{"formula": "pyrite-type iron ditelluride", "sg": "Pa-3, no. 205", "case": "(001) facet, 6.2 Å film", "xc": "r2SCAN+rVV10", "ionization potential [eV]": 4.92}
{"formula": "silver aluminum sulfide", "sg": "Pna21, no. 33", "case": "(100) facet, 6.6 Å film", "xc": "r2SCAN+D4", "ionization potential [eV]": 5.78}
{"formula": "Rb4Hg2O", "sg": "C2/m, no. 12", "case": "(010) facet, 8.5 Å film", "xc": "PBEsol", "remark": "doubtful: the cells may differ in a second way, such as a distortion that only some of them made, so their differences needn't come from the stated change", "ionization potential [eV]": 1.90}
{"formula": "β-RbCrCl3", "case": "(100) facet, 6.0 Å film", "xc": "AM05", "remark": "not the ground state", "ionization potential [eV]": 3.24}
{"formula": "C3N2H4I", "sg": "C2/m, no. 12", "case": "sheet, 1 layer", "xc": "LDA", "ionization potential [eV]": 5.73}
{"formula": "ordered Rb0.5K2.5P", "sg": "P3m1, no. 156", "case": "(11-20) facet, 11.3 Å film", "xc": "r²SCAN", "ionization potential [eV]": 2.24}
{"formula": "CdGePAs", "sg": "Cc, no. 9", "case": "(010) facet, 16.5 Å film", "xc": "HSE06", "ionization potential [eV]": 5.55}
{"formula": "MgSnO2", "sg": "Ama2, no. 40", "case": "(010) facet, 9.3 Å film", "xc": "PBEsol", "ionization potential [eV]": 4.42}
{"formula": "SnGe2", "sg": "C2/m, no. 12", "case": "(100) facet, 9.0 Å film, hydrogen-capped", "xc": "WC", "ionization potential [eV]": 4.63}
{"formula": "Hf3Ti2S2Se8", "sg": "C2/m, no. 12", "case": "sheet, 2 layers", "xc": "rVV10", "ionization potential [eV]": 5.56}
{"formula": "CuP2BiSe6", "sg": "R-3, no. 148", "case": "sheet, 2 layers", "xc": "rev-vdW-DF2", "ionization potential [eV]": 5.63}
{"formula": "BaHOBr", "sg": "Pnma", "case": "(010) surface, 8.6 Å film", "xc": "HLE17", "ionization potential [eV]": 7.49}
{"formula": "Zr2Sn3Se10", "sg": "C2/m, no. 12", "case": "sheet, 2 layers", "xc": "rVV10", "ionization potential [eV]": 6.00}
{"formula": "Cs2MoO2S2", "sg": "C2/c, no. 15", "case": "(001) facet, 8.7 Å film", "xc": "LDA", "ionization potential [eV]": 5.51}
{"formula": "scheelite-type sodium perrhenate", "case": "(001) facet, 5.8 Å film", "xc": "HSE06@PBE", "ionization potential [eV]": 9.22}
{"formula": "In2Al3P4Sb", "sg": "Cm, no. 8", "case": "(010) facet, 8.2 Å film", "xc": "HSE06", "ionization potential [eV]": 5.82}
{"formula": "ZnMoN2", "sg": "P63mc", "case": "(11-20) surface, 7.2 Å film", "xc": "HSE06", "ionization potential [eV]": 4.24}
{"formula": "K2CdGeO4", "sg": "I-4", "case": "(100) surface, 11.8 Å film", "xc": "HISS", "ionization potential [eV]": 7.27}
{"formula": "B5SbAs4", "sg": "R3m, no. 160", "case": "(11-20) facet, 6.9 Å film", "xc": "r²SCAN", "ionization potential [eV]": 5.31}
{"formula": "Al5P3AsSb", "sg": "R3m", "case": "(11-20) surface, 4.0 Å film", "xc": "r2SCAN+rVV10", "ionization potential [eV]": 5.92}
{"formula": "strontium telluride", "sg": "P63/mmc, no. 194", "case": "(10-10) facet, 11.9 Å film", "xc": "PBEsol+D3(BJ)", "ionization potential [eV]": 4.97}
{"formula": "ZnPSeS2", "case": "neutral Se-on-S antisite defect (SeS) in a sheet, 30-atom cell", "xc": "r²SCAN", "ionization potential [eV]": 6.00}
{"formula": "RbSrSb", "sg": "P4/nmm, no. 129", "case": "(100) facet, 14.0 Å film", "xc": "PBEsol", "ionization potential [eV]": 3.25}
{"formula": "K4InBr5", "sg": "I4/m, no. 87", "case": "(001) facet, 9.8 Å film", "xc": "MS-B86bl", "ionization potential [eV]": 4.97}